DFT results

compound & symmetry & theory & remark & mixing energy relative to Sb and Bi in the Im-3m structure [meV/atom] \\
\hline
Bi3Sb & Fm-3m, no. 225 & revPBE & doubtful: it includes the strain energy of another functional's geometry & 2.312 \\